DFT results

At the GGA-PBE level, nickeline (NiAs) (space group P63/mmc) (remark: doubtful) shows a mean Fermi velocity ⟨vF⟩ of 5.245 10⁵ m/s.

According to LDA, LiPt (space group No. 187) has a mean Fermi velocity ⟨vF⟩ of 9.022 10⁵ m/s.